DFT results

## filled β-Mn-type Mo₃Pd₂N
HSE03 results
density of states within about 0.4 eV of the Fermi level: 0.426 states/eV per atom

## Ti₂CrRh in P4/mmm, neutral titanium antisite on the chromium site, 32-atom cell
HSE06 results
density of states within about 0.4 eV of the Fermi level: 0.537 states/eV per atom

## YZr₄O₉ in P1
HSE06 results
density of states within about 0.4 eV of the Fermi level: 0.219 states/eV per atom

## Ge₇Si₅C₂ in R3m
r²SCAN results
density of states within about 0.4 eV of the Fermi level: 0.070 states/eV per atom

## Mo₅RuPtAl in Pmm2, nickel-on-platinum substitution, 1 in 4
r2SCAN+rVV10 results
density of states within about 0.4 eV of the Fermi level: 0.591 states/eV per atom

## TaWS4 in R3m
r2SCAN+D3(BJ) results
density of states within about 0.4 eV of the Fermi level: 0.333 states/eV per atom

## Ta2PdS6 in C2/m, Si substituting for S (site 3 of 3), 1 in 18
r2SCAN-L results
density of states within about 0.4 eV of the Fermi level: 0.224 states/eV per atom

## HfTiNi₂Cu₂Ga₂ in P4̄m2, neutral titanium-site vacancy, 32-atom cell
HSE06 results
density of states within about 0.4 eV of the Fermi level: 0.329 states/eV per atom

## Au₄Ag₃Al in P4/mmm, neutral silver-site vacancy (site 1 of 2), 32-atom cell
r2SCAN+D3(BJ) results
density of states within about 0.4 eV of the Fermi level: 0.274 states/eV per atom

## Pt2NiAl3 in P-4m2
HSE06 results
density of states within about 0.4 eV of the Fermi level: 0.368 states/eV per atom

## TaNbC₂ in P4/nmm
HSE06 results
density of states within about 0.4 eV of the Fermi level: 0.271 states/eV per atom

## Mg₁₄CuAl in P6̄m2, neutral magnesium-site vacancy (next to 12 Mg), 48-atom cell
LDA results
density of states within about 0.4 eV of the Fermi level: 0.321 states/eV per atom

## Pd₆Ag₅Sn in P2/m, neutral palladium-site vacancy (next to 6 Ag, 4 Pd and 2 Sn), 24-atom cell
HISS results
density of states within about 0.4 eV of the Fermi level: 0.206 states/eV per atom

## CoCu₇ in P2/m
PBEsol results
density of states within about 0.4 eV of the Fermi level: 0.556 states/eV per atom
spin polarisation near the Fermi level: -40.43 %
largest spin moment on one atom: 1.343 μB

## HfZrAg in P4/nmm
HSE06 results
density of states within about 0.4 eV of the Fermi level: 0.744 states/eV per atom

## Pd₈AgZn₂ in Immm
TASK results
density of states within about 0.4 eV of the Fermi level: 0.802 states/eV per atom

## Ag2CuTiS4 in I-42m
PBEsol results
remark: doubtful: the average over energy may be far from the value at the Fermi level itself, and can even change the other way
density of states within about 0.4 eV of the Fermi level: 0.537 states/eV per atom

## La₂Ir₄AsP₃ in P4̄m2, germanium-on-arsenic substitution, 1 in 4
AM05 results
density of states within about 0.4 eV of the Fermi level: 0.494 states/eV per atom

## Hf₃S₂SeTe₃ in Cm, neutral tellurium antisite on the sulfur site (site 2 of 2), 27-atom cell
optB88-vdW results
density of states within about 0.4 eV of the Fermi level: 0.178 states/eV per atom

## SrCu₃ in C2/m
r2SCAN+SOC results
density of states within about 0.4 eV of the Fermi level: 0.430 states/eV per atom

## Zr₂N₂Te in P3̄m1
HISS results
density of states within about 0.4 eV of the Fermi level: 0.056 states/eV per atom

## Au₅In in P4/mmm, lead-on-indium substitution, 1 in 4
PBEsol+D3(BJ) results
density of states within about 0.4 eV of the Fermi level: 0.329 states/eV per atom

## HfTi₆Sn₄ in R3̄m
HSE06 results
density of states within about 0.4 eV of the Fermi level: 0.713 states/eV per atom

## RuRh₇ in Fm3̄m, neutral ruthenium antisite on the rhodium site (next to 12 Rh), 32-atom cell
HSE06 results
density of states within about 0.4 eV of the Fermi level: 0.928 states/eV per atom

## Ti₅C₄O in R3̄m
MS-PBEl results
density of states within about 0.4 eV of the Fermi level: 0.359 states/eV per atom

## ZrTaCo₄ in F4̄3m, iridium-on-cobalt substitution, 1 in 16
HSE06 results
density of states within about 0.4 eV of the Fermi level: 0.531 states/eV per atom
spin polarisation near the Fermi level: 36.22 %
net spin moment of the cell: 21.45 μB
largest spin moment on one atom: 1.875 μB

## Ta5VSn2 in P-4m2, Sb substituting for Sn, 1 in 8
MS1 results
density of states within about 0.4 eV of the Fermi level: 0.995 states/eV per atom

## monteponite (CdO), arsenic-on-oxygen substitution, 12.5% As
PBEsol+D3(BJ) results
density of states within about 0.4 eV of the Fermi level: 0.279 states/eV per atom

## ErNi₃Si₂ in P6/mmm
r²SCAN results
density of states within about 0.4 eV of the Fermi level: 0.962 states/eV per atom
spin polarisation near the Fermi level: -44.06 %
largest spin moment on one atom: 2.663 μB

## ZrNi₄Cu in F4̄3m
HISS results
density of states within about 0.4 eV of the Fermi level: 0.369 states/eV per atom

## LaFeAl₄ in Pmma, lead-on-aluminum substitution (next to 6 Al, 2 Fe and 4 La), 1 in 16
r2SCAN+SOC results
density of states within about 0.4 eV of the Fermi level: 0.470 states/eV per atom

## SrTiPt₂Al in I4̄m2, germanium-on-aluminum substitution, 1 in 5
LDA results
density of states within about 0.4 eV of the Fermi level: 0.883 states/eV per atom